Relaxed structures from a DFT study of interstitial O at the Ga core of the 30° Shockley partial in GaSb (F-43m)

They can include metastable forms and reference structures, such as a clean host or a free molecule. Learned potentials proposed many of the starting structures, and made any amorphous part.

The defect in the dipole's cell (Ga288OSb288, charge +2), relaxed in r2SCAN:
577
Lattice="23.1983 -21.2788 1.0439 21.9976 21.2788 -0.9209 0 0 17.3492" pbc="T T T"
Ga 13.5 7.527 -0.31
Sb 13.502 10.214 -0.346
Sb 28.581 10.177 -0.257
Ga 31.068 11.072 -0.336
Sb 18.601 6.646 -0.196
Sb 26.115 6.635 -0.186
Ga 21.111 7.518 -0.17
Sb 21.084 10.172 -0.179
Ga 23.591 11.048 -0.183
Ga 16.036 11.061 -0.236
Sb 16.062 13.726 -0.2
Ga 26.095 14.578 -0.178
Ga 18.666 3.993 -0.128
Sb 23.591 13.704 -0.14
Ga 18.589 14.597 -0.137
Sb 26.122 17.236 -0.093
Sb 18.657 17.256 -0.048
Ga 21.185 18.156 -0.028
Sb 14.013 -0.475 0.148
Ga 16.454 0.46 0.06
Ga 14.029 -3.138 0.302
Ga 29.047 -3.084 0.279
Sb 31.686 -7.491 0.457
Ga 11.605 -6.822 0.49
Sb 11.623 -4.21 0.502
Sb 34.213 -3.854 0.509
Sb 9.075 -7.577 0.627
Ga 34.199 -6.547 0.581
Ga 6.608 -3.133 0.764
Ga 36.774 -3.069 0.934
Sb 6.653 -0.454 0.929
Ga 4.221 0.484 1.04
Sb 44.633 -0.457 1.164
Ga 42.173 0.461 1.208
Sb 4.574 3.126 1.3
Sb 37.038 -0.413 1.356
Ga 7.128 3.996 1.375
Sb 7.182 6.66 1.482
Ga 37.361 4.1 1.567
Sb 37.371 6.729 1.627
Sb 34.855 3.313 1.744
Ga 9.717 7.512 1.702
Sb 12.358 3.051 1.834
Ga 32.351 7.586 1.758
Sb 32.339 10.218 1.806
Ga 12.235 11.154 1.798
Ga 29.886 4.064 1.889
Sb 14.807 6.647 1.872
Sb 29.864 6.695 1.885
Sb 17.308 10.185 1.942
Ga 27.337 11.033 1.939
Sb 10.367 -0.673 1.999
Sb 27.435 3.107 2.035
Ga 14.862 3.986 1.953
Sb 22.367 6.631 2.009
Ga 17.326 7.525 1.959
Ga 24.866 7.511 1.991
Sb 24.837 10.162 1.984
Ga 19.825 11.057 1.989
Sb 19.839 13.716 2.031
Sb 27.33 13.684 1.976
Ga 22.351 14.597 2.042
Sb 32.51 -0.39 2.081
Ga 27.566 0.455 2.126
Sb 19.933 3.099 2.065
Ga 22.432 3.979 2.07
Sb 22.404 17.255 2.132
Ga 24.913 18.15 2.104
Sb 25.091 -0.447 2.198
Ga 20.084 0.451 2.242
Ga 22.791 -17.252 2.334
Sb 17.599 -0.442 2.29
Ga 12.732 0.443 2.261
Ga 34.86 0.761 2.292
Sb 20.289 -18.155 2.354
Sb 22.845 -14.598 2.419
Ga 25.355 -13.713 2.438
Ga 22.826 -6.632 2.444
Sb 22.759 -3.979 2.376
Ga 17.744 -3.095 2.396
Ga 25.258 -3.096 2.383
Ga 17.869 -13.683 2.473
Sb 25.372 -11.054 2.474
Sb 17.858 -11.04 2.508
Ga 20.357 -10.162 2.467
Ga 27.887 -10.173 2.527
Sb 20.325 -7.512 2.455
Sb 27.874 -7.511 2.505
Ga 15.31 -6.653 2.529
Sb 15.265 -4 2.479
Sb 30.344 -3.954 2.497
Ga 12.848 -10.209 2.643
Ga 30.388 -6.621 2.595
Ga 10.333 -3.263 2.61
Ga 32.842 -3.001 2.596
Sb 32.938 -11.079 2.702
Sb 12.831 -7.571 2.683
Sb 35.44 -7.416 2.82
Ga 7.822 -6.716 2.816
Sb 7.839 -4.073 2.88
Ga 38 -6.647 3.002
Ga 8.113 0.454 2.989
Sb 38.051 -3.984 3.094
Ga 40.614 -3.125 3.175
Sb 3.06 -0.459 3.212
Ga 0.593 0.463 3.277
Sb 40.965 -0.472 3.366
Ga 38.533 0.445 3.416
Sb 8.434 3.071 3.528
Sb 38.578 3.116 3.676
Ga 36.122 7.577 3.816
Ga 10.998 3.89 3.926
Ga 33.598 4.206 3.889
Sb 10.993 6.583 3.9
Sb 33.594 6.808 3.943
Sb 31.146 3.238 4.048
Ga 13.509 7.514 4.013
Sb 13.51 10.199 3.968
Ga 31.087 11.052 4.006
Ga 31.109 0.622 4.087
Sb 18.592 6.637 4.143
Ga 28.627 7.506 4.099
Sb 28.596 10.158 4.099
Ga 16.036 11.069 4.099
Sb 16.055 13.738 4.137
Sb 16.144 3.098 4.164
Sb 23.701 3.092 4.249
Ga 18.657 3.981 4.215
Ga 26.188 3.98 4.213
Sb 26.13 6.63 4.158
Ga 21.103 7.515 4.171
Sb 21.082 10.171 4.158
Ga 23.589 11.052 4.159
Sb 23.601 13.709 4.197
Ga 18.582 14.6 4.204
Ga 26.106 14.593 4.163
Sb 26.157 17.252 4.242
Sb 28.748 -0.44 4.348
Sb 18.64 17.26 4.302
Ga 21.163 18.157 4.315
Sb 21.378 -0.445 4.397
Ga 23.86 0.443 4.371
Ga 16.284 0.452 4.429
Sb 24.011 -18.153 4.499
Ga 26.533 -17.252 4.52
Ga 19.067 -17.248 4.542
Ga 21.495 -3.097 4.533
Sb 13.785 -0.473 4.543
Sb 19.098 -14.595 4.623
Sb 26.602 -14.595 4.611
Ga 21.6 -13.708 4.597
Sb 21.603 -11.053 4.633
Ga 24.11 -10.172 4.639
Sb 24.085 -7.516 4.624
Ga 19.07 -6.637 4.624
Sb 19.006 -3.985 4.562
Sb 26.533 -3.981 4.582
Ga 14.003 -3.122 4.643
Ga 29.038 -3.082 4.621
Ga 29.126 -13.713 4.684
Sb 29.158 -11.044 4.711
Ga 16.607 -10.17 4.688
Sb 16.577 -7.524 4.683
Ga 26.595 -6.639 4.658
Sb 14.12 -11.073 4.778
Ga 31.685 -10.162 4.843
Sb 31.688 -7.47 4.795
Ga 11.542 -6.651 4.839
Sb 11.518 -3.982 4.856
Sb 9.069 -7.579 4.968
Ga 34.167 -6.433 4.959
Sb 34.128 -3.646 4.964
Sb 34.999 0.675 5.034
Ga 6.668 -3.143 5.096
Sb 6.921 -0.477 5.205
Ga 36.781 -3.095 5.268
Ga 4.424 0.456 5.33
Sb 44.525 -0.453 5.545
Ga 42.056 0.467 5.622
Sb 4.6 3.114 5.626
Sb 37.431 -0.491 5.656
Ga 7.142 3.985 5.692
Ga 32.583 -0.102 5.848
Sb 7.192 6.652 5.806
Ga 37.433 4.085 5.874
Sb 34.904 3.331 6.007
Sb 37.373 6.716 5.965
Ga 9.722 7.506 6.029
Ga 12.245 11.117 6.103
Sb 12.318 3.032 6.19
Sb 14.792 6.631 6.211
Ga 32.344 7.565 6.159
Sb 32.337 10.202 6.169
Ga 29.936 3.948 6.298
Ga 14.84 3.962 6.296
Sb 22.368 6.63 6.345
Sb 29.882 6.61 6.266
Ga 17.314 7.514 6.295
Ga 24.868 7.506 6.328
Sb 17.303 10.176 6.274
Sb 24.835 10.157 6.322
Ga 27.335 11.027 6.278
Ga 19.821 11.051 6.324
Sb 27.323 13.678 6.32
Sb 19.938 3.097 6.401
Sb 27.442 3.091 6.392
Ga 22.436 3.978 6.407
Sb 19.842 13.71 6.362
Ga 22.353 14.597 6.374
Ga 24.92 18.159 6.428
Ga 20.111 0.448 6.539
Ga 27.549 0.443 6.531
Sb 22.412 17.255 6.457
Sb 25.077 -0.46 6.576
Sb 17.633 -0.45 6.56
Sb 20.262 -18.15 6.708
Ga 22.775 -17.253 6.68
Sb 22.747 -3.988 6.718
Ga 17.745 -3.102 6.72
Ga 25.245 -3.111 6.729
Sb 22.835 -14.598 6.761
Ga 17.874 -13.693 6.809
Ga 25.347 -13.709 6.778
Sb 25.369 -11.052 6.812
Sb 17.853 -11.047 6.849
Ga 20.353 -10.169 6.808
Sb 20.316 -7.518 6.798
Sb 27.873 -7.511 6.847
Ga 22.817 -6.641 6.786
Sb 15.267 -4.01 6.799
Ga 12.565 0.425 6.761
Ga 12.845 -10.225 6.948
Ga 27.886 -10.174 6.868
Sb 12.832 -7.585 6.949
Ga 15.313 -6.662 6.855
Ga 30.394 -6.63 6.938
Sb 30.312 -3.955 6.862
Sb 32.939 -11.088 7.035
Sb 35.457 -7.468 7.112
Ga 10.303 -3.259 7.133
Ga 7.815 -6.727 7.161
Ga 32.77 -2.955 7.228
Ga 37.995 -6.645 7.348
Sb 7.815 -4.088 7.253
O 32.422 -1.026 7.436
Sb 38.04 -3.976 7.458
Ga 40.591 -3.111 7.524
Sb 3.114 -0.45 7.472
Ga 7.94 0.482 7.494
Ga 0.642 0.464 7.555
Sb 10.289 -0.667 7.746
Sb 40.785 -0.443 7.784
Sb 8.394 3.094 7.884
Ga 38.323 0.543 8.002
Sb 38.529 3.185 8.08
Sb 10.981 6.589 8.241
Ga 36.101 7.544 8.163
Ga 10.975 3.901 8.274
Ga 33.593 3.934 8.302
Sb 33.619 6.61 8.261
Ga 13.502 7.514 8.348
Sb 13.508 10.197 8.3
Ga 31.069 11.059 8.344
Sb 31.221 2.812 8.356
Ga 28.62 7.49 8.433
Sb 28.59 10.142 8.432
Ga 16.036 11.06 8.431
Sb 16.162 3.096 8.498
Ga 18.663 3.991 8.547
Sb 18.597 6.645 8.478
Sb 26.123 6.62 8.496
Ga 21.106 7.518 8.506
Sb 21.08 10.172 8.496
Ga 23.586 11.05 8.495
Sb 16.065 13.726 8.467
Sb 23.589 13.705 8.535
Ga 18.591 14.6 8.532
Ga 26.09 14.587 8.5
Sb 23.694 3.085 8.589
Ga 26.185 3.969 8.558
Sb 26.119 17.243 8.582
Sb 18.658 17.259 8.624
Ga 21.183 18.159 8.643
Sb 28.804 -0.533 8.697
Sb 21.325 -0.449 8.748
Ga 31.365 0.047 8.71
Ga 23.812 0.434 8.727
Ga 16.453 0.458 8.734
Sb 24.018 -18.155 8.829
Ga 26.54 -17.259 8.845
Sb 14.013 -0.478 8.822
Ga 19.049 -17.246 8.901
Sb 26.603 -14.603 8.939
Ga 21.589 -13.716 8.939
Sb 18.987 -3.987 8.903
Sb 26.481 -4.028 8.931
Ga 21.479 -3.101 8.874
Sb 19.085 -14.596 8.973
Ga 29.128 -13.734 9.014
Sb 21.595 -11.064 8.973
Sb 29.152 -11.067 9.047
Ga 16.584 -10.191 9.028
Ga 24.101 -10.189 8.979
Sb 16.555 -7.538 9.024
Sb 24.07 -7.538 8.962
Ga 26.577 -6.675 9.001
Ga 19.049 -6.643 8.965
Ga 28.975 -3.168 8.994
Ga 14.029 -3.141 8.976
Sb 14.085 -11.082 9.114
Sb 31.677 -7.507 9.139
Ga 31.674 -10.187 9.179
Ga 11.603 -6.828 9.165
Sb 11.622 -4.215 9.177
Sb 9.075 -7.588 9.303
Ga 34.201 -6.603 9.265
Sb 34.247 -3.916 9.274
Ga 6.606 -3.13 9.439
Ga 36.8 -3.037 9.639
Sb 6.653 -0.452 9.602
Ga 4.22 0.484 9.712
Sb 44.605 -0.454 9.844
Ga 42.136 0.459 9.917
Sb 4.571 3.125 9.974
Ga 7.126 3.991 10.048
Sb 36.947 -0.392 10.084
Sb 7.179 6.653 10.157
Ga 37.318 4.079 10.291
Sb 37.355 6.708 10.321
Ga 9.714 7.501 10.375
Ga 32.353 7.532 10.435
Sb 12.355 3.051 10.507
Sb 34.841 3.208 10.486
Sb 29.905 6.537 10.543
Sb 14.803 6.648 10.543
Sb 32.338 10.176 10.472
Ga 12.252 11.09 10.453
Ga 29.984 3.846 10.564
Ga 14.859 3.987 10.625
Ga 17.321 7.525 10.631
Sb 17.304 10.184 10.613
Ga 27.335 11.032 10.606
Sb 27.328 13.683 10.647
Sb 10.366 -0.674 10.672
Sb 19.93 3.097 10.739
Sb 27.462 3.067 10.712
Ga 22.43 3.977 10.744
Sb 22.364 6.629 10.682
Ga 24.865 7.506 10.664
Sb 24.835 10.159 10.657
Ga 19.82 11.059 10.661
Sb 19.836 13.717 10.703
Ga 22.348 14.6 10.715
Sb 22.402 17.256 10.804
Ga 24.909 18.154 10.778
Sb 25.1 -0.466 10.892
Ga 12.731 0.443 10.934
Ga 20.084 0.449 10.917
Ga 27.585 0.422 10.862
Sb 20.274 -18.157 11.044
Ga 22.779 -17.258 11.013
Sb 32.57 -0.515 10.954
Sb 17.598 -0.443 10.964
Sb 22.836 -14.605 11.097
Ga 25.348 -13.724 11.114
Ga 20.347 -10.172 11.144
Sb 20.315 -7.522 11.131
Ga 22.815 -6.644 11.122
Sb 22.739 -3.991 11.057
Ga 17.741 -3.097 11.071
Ga 25.234 -3.115 11.076
Ga 17.853 -13.698 11.157
Sb 17.848 -11.053 11.186
Sb 25.363 -11.068 11.15
Ga 27.878 -10.194 11.206
Sb 27.861 -7.537 11.186
Ga 15.305 -6.662 11.204
Sb 15.262 -4.007 11.153
Sb 30.332 -4.001 11.192
Ga 12.841 -10.229 11.317
Ga 30.375 -6.657 11.283
Ga 10.332 -3.264 11.282
Sb 32.937 -11.097 11.377
Sb 12.827 -7.587 11.355
Ga 32.857 -3.123 11.356
Ga 34.842 0.713 11.352
Sb 35.476 -7.511 11.464
Ga 7.82 -6.716 11.487
Sb 7.838 -4.073 11.552
Ga 38.009 -6.658 11.674
Ga 8.114 0.454 11.662
Sb 38.077 -3.996 11.773
Ga 40.625 -3.123 11.85
Sb 3.058 -0.457 11.883
Ga 0.59 0.461 11.948
Sb 40.903 -0.467 12.065
Ga 38.443 0.406 12.173
Sb 8.434 3.07 12.203
Sb 38.55 3.095 12.388
Ga 36.106 7.573 12.505
Ga 10.998 3.889 12.601
Ga 33.616 4.173 12.634
Sb 10.992 6.58 12.577
Sb 33.588 6.777 12.624
Ga 13.51 7.506 12.692
Ga 28.644 7.471 12.722
Sb 28.602 10.133 12.744
Sb 13.512 10.185 12.651
Ga 31.088 11.044 12.665
Sb 16.139 3.103 12.839
Sb 31.206 3.079 12.791
Sb 18.587 6.639 12.816
Sb 26.137 6.621 12.82
Ga 21.098 7.517 12.842
Sb 21.077 10.173 12.831
Ga 16.035 11.061 12.774
Ga 23.585 11.053 12.828
Sb 16.06 13.728 12.811
Ga 26.103 14.597 12.831
Sb 23.707 3.089 12.916
Ga 18.653 3.983 12.887
Ga 26.2 3.97 12.878
Sb 23.598 13.71 12.869
Ga 18.584 14.598 12.879
Sb 26.155 17.255 12.914
Ga 23.858 0.44 13.05
Ga 31.253 0.416 13.038
Sb 18.648 17.256 12.975
Ga 21.167 18.155 12.99
Sb 28.793 -0.466 13.073
Sb 21.375 -0.447 13.073
Ga 16.28 0.456 13.102
Sb 24.008 -18.156 13.174
Ga 19.033 -17.257 13.229
Ga 26.529 -17.257 13.195
Sb 19.001 -3.987 13.24
Ga 21.488 -3.098 13.214
Sb 13.783 -0.472 13.216
Sb 19.088 -14.604 13.305
Sb 26.597 -14.602 13.287
Ga 21.589 -13.716 13.273
Sb 21.596 -11.06 13.309
Ga 24.102 -10.181 13.314
Sb 24.077 -7.526 13.3
Ga 26.585 -6.653 13.336
Ga 19.066 -6.639 13.301
Sb 26.523 -3.999 13.26
Ga 14.001 -3.122 13.316
Ga 29.028 -3.109 13.313
Ga 29.121 -13.725 13.36
Sb 29.152 -11.062 13.388
Ga 16.601 -10.174 13.366
Sb 16.574 -7.527 13.359
Sb 14.114 -11.077 13.455
Ga 31.676 -10.185 13.519
Sb 31.689 -7.509 13.473
Ga 11.541 -6.654 13.509
Sb 11.517 -3.984 13.528
Sb 9.068 -7.585 13.633
Ga 34.213 -6.594 13.599
Sb 34.254 -3.914 13.551
Ga 6.667 -3.143 13.769
Ga 36.825 -3.084 13.942
Sb 6.923 -0.477 13.878
Ga 34.912 0.709 13.865
Ga 4.426 0.455 14.001
Sb 44.53 -0.456 14.215
Ga 42.062 0.46 14.287
Sb 4.601 3.113 14.3
Sb 37.196 -0.459 14.351
Ga 7.142 3.984 14.367
Sb 7.192 6.649 14.482
Ga 37.352 4.084 14.562
Sb 37.37 6.715 14.644
Sb 34.883 3.216 14.717
Ga 9.722 7.503 14.707
Ga 32.342 7.59 14.817
Sb 32.335 10.221 14.835
Ga 12.251 11.101 14.796
Sb 12.318 3.034 14.866
Ga 29.914 4 14.92
Sb 14.789 6.638 14.897
Sb 29.872 6.648 14.914
Ga 27.337 11.025 14.923
Ga 14.839 3.967 14.976
Sb 22.368 6.632 15.012
Ga 17.313 7.515 14.973
Ga 24.869 7.507 14.988
Sb 17.301 10.176 14.953
Sb 24.836 10.158 14.987
Ga 19.82 11.05 15.001
Sb 19.84 13.709 15.04
Sb 27.324 13.676 14.98
Ga 22.353 14.596 15.049
Sb 32.759 -0.377 15.1
Sb 19.937 3.101 15.07
Sb 27.441 3.094 15.06
Ga 22.436 3.981 15.072
Sb 22.412 17.253 15.133
Ga 24.921 18.156 15.105
Sb 17.628 -0.446 15.233
Ga 27.552 0.444 15.216
Ga 20.104 0.452 15.21
Sb 25.079 -0.453 15.252
Sb 20.263 -18.155 15.379
Ga 22.771 -17.254 15.353
Sb 22.834 -14.599 15.435
Sb 22.752 -3.984 15.395
Ga 17.744 -3.098 15.396
Ga 25.25 -3.103 15.403
Ga 12.564 0.427 15.436
Ga 17.863 -13.689 15.485
Ga 25.345 -13.71 15.453
Sb 25.368 -11.053 15.486
Sb 17.855 -11.044 15.525
Ga 20.353 -10.165 15.483
Ga 27.885 -10.174 15.542
Sb 20.319 -7.515 15.474
Sb 27.88 -7.512 15.518
Ga 15.314 -6.657 15.529
Ga 22.819 -6.636 15.462
Sb 15.266 -4.005 15.474
Sb 30.365 -3.955 15.511
Ga 12.844 -10.213 15.62
Sb 12.833 -7.576 15.622
Ga 30.397 -6.623 15.606
Ga 32.874 -3.008 15.596
Sb 32.94 -11.094 15.714
Sb 35.469 -7.499 15.808
Ga 7.816 -6.729 15.828
Ga 10.302 -3.259 15.806
Sb 7.815 -4.089 15.924
Ga 38.002 -6.655 16.022
Sb 38.058 -3.99 16.125
Sb 3.123 -0.452 16.145
Ga 40.602 -3.114 16.196
Ga 0.655 0.464 16.22
Ga 7.939 0.482 16.17
Sb 10.289 -0.667 16.421
Sb 40.809 -0.449 16.449
Ga 38.343 0.506 16.558
Sb 8.395 3.095 16.561
Sb 38.536 3.16 16.717
Ga 36.113 7.587 16.826
Ga 33.616 4.056 16.897
Sb 10.982 6.592 16.92
Sb 33.623 6.7 16.94
Ga 10.976 3.903 16.952
Sb 31.161 3.149 17.098
Ga 28.598 7.538 17.075
Ga 31.375 0.512 17.183
Sb 16.165 3.098 17.174
Ga 26.174 3.986 17.215
Sb 23.688 3.094 17.257
Sb 21.316 -0.445 17.418
Sb 28.896 -0.436 17.354
Ga 23.797 0.443 17.388
Sb 24.024 -18.154 17.499
Ga 26.544 -17.256 17.519
Ga 21.484 -3.094 17.547
Ga 19.044 -17.247 17.567
Sb 19.091 -14.594 17.641
Sb 26.606 -14.599 17.613
Ga 21.594 -13.709 17.612
Sb 21.605 -11.054 17.646
Sb 24.091 -7.515 17.635
Ga 19.056 -6.633 17.639
Sb 18.992 -3.98 17.577
Sb 26.541 -3.977 17.59
Ga 29.131 -13.728 17.688
Sb 29.156 -11.059 17.721
Ga 16.594 -10.171 17.701
Ga 24.111 -10.171 17.652
Sb 16.562 -7.522 17.699
Ga 26.601 -6.635 17.667
Sb 14.095 -11.048 17.789
Ga 31.677 -10.172 17.852
